First-principles data

* tetragonal Sn3GaPt4Ba2 [P-4m2]: DFT (r2SCAN) field gradient's asymmetry (Ba) 0.10
* orthorhombic Pt3Nb2Ta [Pmma]: DFT (r2SCAN) field gradient's asymmetry (Ta) 0.02, field gradient's asymmetry (Nb) 0.67
* monoclinic Pt4La2Ca3 [P21/c]: DFT (r2SCAN) field gradient's asymmetry (La) 0.37
* tetragonal MnHgCu2S4 [I-42m]: DFT (r2SCAN) field gradient's asymmetry (S) 0.11
* La2Y3Ir2 [C2/m]: DFT (r2SCAN) field gradient's asymmetry (La) 0.45, field gradient Vzz (Ir) -23.7 ×10²¹ V/m², field gradient's asymmetry (Ir) 0.80
* Y12Co6Ag [Im-3]: DFT (r2SCAN) field gradient's asymmetry (Y) 0.30
* rhombohedral Mn3MgI8 [R-3m]: r2SCAN+U+rVV10 field gradient's asymmetry (Mn) 0.21
* monoclinic InAu6Ba2Ge [C2/m]: DFT (r2SCAN) field gradient's asymmetry (Ge) 0.46
* orthorhombic SnPtPdRh [Pmmm]: DFT (r2SCAN) field gradient's asymmetry (Rh) 0.07
* BaAu2GeTe2S2 [C2]: r2SCAN+rVV10 field gradient's asymmetry (Ge) 0.32
* tetragonal Ir5Sc3B2 [P4/mbm]: DFT (r2SCAN) field gradient's asymmetry (B) 0.24, highest NQR line (B) 0.123 MHz
* orthorhombic Pt2Pd5Ta [Pbam]: DFT (r2SCAN) field gradient's asymmetry (Ta) 0.19, field gradient Vzz (Pt) -9.82 ×10²¹ V/m², field gradient's asymmetry (Pt) 0.07
* orthorhombic Ir6FeCr2 [Fmmm]: DFT (r2SCAN) field gradient's asymmetry (Fe) 0.07
* orthorhombic IrEuGe2 [Cmcm]: DFT (r2SCAN) field gradient's asymmetry (Eu) 0.23, field gradient Vzz (Ir) 6.06 ×10²¹ V/m², field gradient's asymmetry (Ir) 0.79
* Y3MgAgAu2In2 [Amm2]: DFT (r2SCAN) field gradient's asymmetry (Ag) 0.04
* monoclinic Bi6Au2Pd [P21/c]: r2SCAN+rVV10 field gradient's asymmetry (Pd) 0.31, field gradient Vzz (Au) 8.96 ×10²¹ V/m², field gradient's asymmetry (Au) 0.48
* La6Co2Ir [P-31m]: r2SCAN+rVV10 field gradient's asymmetry (Ir) 0.00, quadrupole coupling size (Ir) 91.4 MHz, highest NQR line (Ir) 45.7 MHz
* orthorhombic zirconium pentatelluride [Cmcm]: r2SCAN+rVV10 field gradient's asymmetry (Zr) 0.13
* monoclinic Pt6Rh2Nb [C2/m]: DFT (r2SCAN) field gradient's asymmetry (Rh) 0.38
* Sc4NBrCl4 [C2/m]: DFT (r2SCAN) field gradient's asymmetry (N) 0.12
* orthorhombic IrRhV [Cmcm]: DFT (r2SCAN) field gradient's asymmetry (Rh) 0.81
* orthorhombic Au2PdSrGe [Imm2]: DFT (r2SCAN) field gradient's asymmetry (Ge) 0.58
* orthorhombic Pt5RuTi2 [Pbam]: DFT (r2SCAN) field gradient's asymmetry (Ru) 0.12
* orthorhombic AuCdRbSe2 [Cmme]: r2SCAN+rVV10 field gradient's asymmetry (Rb) 0.05